DFT results

At the DFT (PBEsol) level, ZrHfZn [I4mm] shows a calculated E_gap of 0.00 eV.
At the GFN1-xTB (tight binding) level, Al₂BGa₂P₅ [R3m] shows a bulk modulus B of 81 GPa.
At the mBEEF level, Se₄TiZr [P2/m] (-3% uniaxial strain parallel to [010]) shows an electronic density of states near the Fermi level (within about 0.2 eV) of 0.096 states/eV per atom.
At the DFT (r2SCAN) level, CuRuY [Imma] (biaxial ε_∥ = +2%, (001) plane) shows a lowest zone-center optical phonon frequency (negative if imaginary) of 110.2 cm^-1.
At the SevenNet-0 (machine-learned potential) level, Mn₃Pb [Cmcm] shows a lowest zone-center optical phonon frequency (negative if imaginary) of 61.69 cm^-1.
At the DFT (PBEsol) level, AgTi₅ [P6̄m2] shows an isotropically averaged Drude plasma energy of 2.824 eV, an ab-plane unscreened plasma frequency of 3.350 eV, a c-axis Drude plasma frequency of 1.216 eV, an orientation-averaged ρλ product of 15.29 10⁻¹⁶ Ω m² and an ab-plane ρ × λ of 10.93 10⁻¹⁶ Ω m².
According to MACE-MPA-0 (machine-learned potential), Ge₃SiTa₄Ti₄ [Amm2] (biaxial ε_∥ = -2.4%, (100) plane) has an E_strained − E_unstrained of 24.01 meV atom⁻¹ and a mean in-plane stress σ_∥ (positive = tensile) of -9.806 GPa.
At the DFT (PBEsol) level, BCaKN₂ [I4̄m2] shows a formation energy of -0.75 eV per atom.
At the DFT (r2SCAN) level, InNi₂Pd [P4/mmm] (in the unit cell of Ni₂AuIn) shows an electronic density of states near the Fermi level (within about 0.2 eV) of 0.774 states/eV per atom, a spin polarisation near the Fermi level of -59.91 % and a maximum local spin moment of 0.432 μB.
According to r2SCAN+SOC, Ru₂Ta [I4/mmm] has a calculated E_gap of 0.00 eV.
At the DFT (r2SCAN) level, Al₄As₃GaP₂ [I4̄m2] (+1.5% uniaxial strain parallel to [110]) shows a volume of 22.0 Å³ per atom.
At the optB86b-vdW level, CdPb₃Te₄ [C2/m] shows a harmonic mean of the directional hole effective masses of 0.158 m0.
According to DFT (PBEsol), LaNiY₂ [P4mm] has a lowest zone-center optical phonon frequency (negative if imaginary) of 52.37 cm^-1.
According to MACE-MPA-0 (machine-learned potential), KScSeTe [R3m] has a volume of 29.9 Å³ per atom.
According to PET-MAD-S 1.6 (machine-learned potential), CHf₂Mg [R3m] has a Hill shear modulus of 50.59 GPa, a VRH Young's modulus of 126.4 GPa, a relative total energy (P63/mmc phase taken as zero) of 9.38 meV atom⁻¹ and a Poisson's ratio (Hill) of 0.250.
According to DFT (PBEsol), BrCaCl₂SbSr₂ [P4/mmm] has a formation energy of -1.90 eV per atom.